Calculated properties

1L-SnS (SnS-type), at +4% biaxial strain, in a form with the polar displacement turned along the zigzag axis, on the polar form's lattice | LDA (remark: not checked against measurements) | energy relative to the polar form 5.97 meV per 4-atom cell